Computed values

Q: What does GGA-PBE give for L11 CoPt in No. 166 (ferromagnetic (0001) sheets with alternating magnetization)?
A: The density of states within about 0.4 eV of the Fermi energy is 1.436 states/eV per atom and the maximum spin magnetic moment on a single atom is 1.782 μB.
As measured, CoPt (CuAuI type, P4/mmm) has an ordered moment of 1.6 μB (for Co, atomically ordered).

Q: What does DFT-LDA give for tetragonal La$_{3}$TiAl$_{2}$O$_{9}$ in No. 123?
A: The density of states within about 0.4 eV of the Fermi energy is 0.188 states/eV per atom and the maximum spin magnetic moment on a single atom is 0.000 μB.

Q: What does RPBE give for monoclinic Sn$_{2}$GeSi in No. 8?
A: The density of states within about 0.4 eV of the Fermi energy is 0.062 states/eV per atom.

Q: What does GGA-PBE give for monoclinic SrHfAu$_{8}$Sb$_{4}$ in No. 12?
A: The density of states within about 0.4 eV of the Fermi energy is 0.417 states/eV per atom.

Task: estimate the optB86b-vdW result for NaScN2I2 in P4/mbm.
Answer: density of states within about 0.4 eV of the Fermi energy 0.370 states/eV per atom

Task: estimate the rVV10 result for monoclinic Ti$_{4}$Ta$_{3}$VC$_{8}$ in No. 12 (under uniaxial strain of +1.2% in the [001] direction) (remark: doubtful: the average over energy may be far from the value at the Fermi level itself, and can even change the other way).
Answer: density of states within about 0.4 eV of the Fermi energy 0.354 states/eV per atom

Q: What does GGA-PBEsol give for monoclinic Pt$_{7}$NiGe$_{3}$Si$_{5}$ in No. 6 ((001)-plane biaxial strain: -1.2%)?
A: The density of states within about 0.4 eV of the Fermi energy is 0.288 states/eV per atom, the strain energy E$_{s}$ is 3.640 meV atom⁻¹ and the mean in-plane stress σ$_{∥}$ (positive = tensile) is -3.071 GPa.

Q: What does GGA-PBE give for orthorhombic WTi$_{2}$VO$_{8}$ in No. 21 (under uniaxial strain of +1.2% in the [010] direction)?
A: The density of states within about 0.4 eV of the Fermi energy is 0.483 states/eV per atom, the spin polarization near the Fermi level is 50.10 % and the maximum spin magnetic moment on a single atom is 1.732 μB.

Task: estimate the rVV10 result for ordered PdTe₀.₅Se₀.₅S in No. 4 (P = 6 GPa).
Answer: density of states within about 0.4 eV of the Fermi energy 0.551 states/eV per atom

Task: estimate the RPBE result for orthorhombic ZrTi$_{7}$N$_{4}$ in No. 38 (uniaxial ε_[001] = -3%, ε$_{⊥}$ = 0).
Answer: density of states within about 0.4 eV of the Fermi energy 0.530 states/eV per atom, strain energy E$_{s}$ 14.58 meV atom⁻¹ and uniaxial stress σ (positive in tension) -12.38 GPa

Task: estimate the rev-vdW-DF2 result for orthorhombic NbW$_{2}$HfSe$_{8}$ in No. 25.
Answer: density of states within about 0.4 eV of the Fermi energy 0.543 states/eV per atom

Task: estimate the GGA-PBEsol result for Mo3CB2 in Amm2 (on the lattice of Ta3CB2).
Answer: density of states within about 0.4 eV of the Fermi energy 0.506 states/eV per atom

Task: estimate the DFT-LDA result for orthorhombic ZrWTi$_{2}$O$_{8}$ in No. 47 (remark: doubtful).
Answer: density of states within about 0.4 eV of the Fermi energy 0.453 states/eV per atom

Task: estimate the optB88-vdW result for monoclinic Hf$_{6}$CN$_{5}$ in No. 12.
Answer: density of states within about 0.4 eV of the Fermi energy 0.250 states/eV per atom

Q: What does r2SCAN meta-GGA give for trigonal Ti$_{3}$Mo$_{3}$Al$_{2}$C$_{4}$ in No. 156 (at a pressure of 5 GPa)?
A: The density of states within about 0.4 eV of the Fermi energy is 0.394 states/eV per atom.

Task: estimate the GGA-PBE result for Ta3Nb5C8 in P3m1.
Answer: density of states within about 0.4 eV of the Fermi energy 0.745 states/eV per atom

Task: estimate the GGA-PBEsol result for hexagonal TiMoN$_{2}$ in No. 174 ((0001)-plane biaxial strain: +3%).
Answer: density of states within about 0.4 eV of the Fermi energy 0.195 states/eV per atom, strain energy E$_{s}$ 36.01 meV atom⁻¹ and mean in-plane stress σ$_{∥}$ (positive = tensile) 18.23 GPa

Task: estimate the r2SCAN meta-GGA result for orthorhombic In$_{3}$Na$_{5}$O$_{4}$ in No. 25 (under uniaxial strain of +0.5% in the [010] direction) (remark: doubtful).
Answer: density of states within about 0.4 eV of the Fermi energy 0.117 states/eV per atom

Q: What does GGA-PBEsol give for monoclinic ZrTa$_{2}$C$_{3}$ in No. 10?
A: The density of states within about 0.4 eV of the Fermi energy is 0.290 states/eV per atom and the total energy with respect to the P21/m-ordered phase is 15.66 meV atom⁻¹.

Q: What does GGA-PBEsol give for monoclinic Li$_{2}$TaO$_{2}$ in No. 12 (lattice parameters set to Li$_{2}$VO$_{2}$ values)?
A: The density of states within about 0.4 eV of the Fermi energy is 0.210 states/eV per atom.

Task: estimate the GGA-PBEsol result for orthorhombic BeVMn in No. 40.
Answer: density of states within about 0.4 eV of the Fermi energy 0.849 states/eV per atom

Q: What does r2SCAN meta-GGA give for VSnSe4 in P2/m?
A: The density of states within about 0.4 eV of the Fermi energy is 0.508 states/eV per atom and the maximum spin magnetic moment on a single atom is 1.502 μB.

Q: What does WC give for orthorhombic W$_{2}$MoS$_{9}$ in No. 65?
A: The density of states within about 0.4 eV of the Fermi energy is 0.604 states/eV per atom.

Q: What does rev-vdW-DF2 give for orthorhombic ScB$_{2}$P$_{3}$ in No. 63?
A: The density of states within about 0.4 eV of the Fermi energy is 0.326 states/eV per atom.

Q: What does GGA-PBE give for hexagonal Pt$_{4}$GeSi in No. 174?
A: The density of states within about 0.4 eV of the Fermi energy is 0.198 states/eV per atom.

Task: estimate the r2SCAN+D3(BJ) result for orthorhombic MgAl$_{2}$ in No. 65.
Answer: density of states within about 0.4 eV of the Fermi energy 0.358 states/eV per atom

Q: What does DFT-LDA give for trigonal Co$_{2}$Ag$_{3}$Cu$_{11}$ in No. 156 (uniaxial ε_[0001] = -2.4%, ε$_{⊥}$ = 0)?
A: The density of states within about 0.4 eV of the Fermi energy is 0.505 states/eV per atom, the spin polarization near the Fermi level is -36.62 %, the maximum spin magnetic moment on a single atom is 1.481 μB, the strain energy E$_{s}$ is 6.962 meV atom⁻¹ and the uniaxial stress σ (positive in tension) is -7.769 GPa.

Task: estimate the r2SCAN meta-GGA result for trigonal HfV$_{5}$CN$_{5}$ in No. 156 ((0001)-plane biaxial strain: -2.4%).
Answer: density of states within about 0.4 eV of the Fermi energy 0.561 states/eV per atom, strain energy E$_{s}$ 17.34 meV atom⁻¹ and mean in-plane stress σ$_{∥}$ (positive = tensile) -13.16 GPa

Q: What does r2SCAN meta-GGA give for BaCuF4 in Cmc21?
A: The density of states within about 0.4 eV of the Fermi energy is 0.325 states/eV per atom.

Q: What does MS2 give for Sn2SSeTe2 in P3m1?
A: The density of states within about 0.4 eV of the Fermi energy is 0.350 states/eV per atom.

Task: estimate the r2SCAN meta-GGA result for W2TiVSe8 in Cmm2.
Answer: density of states within about 0.4 eV of the Fermi energy 0.585 states/eV per atom

Task: estimate the DFT-LDA result for rhombohedral SbB$_{5}$N$_{6}$ in No. 155 (remark: doubtful).
Answer: density of states within about 0.4 eV of the Fermi energy 0.356 states/eV per atom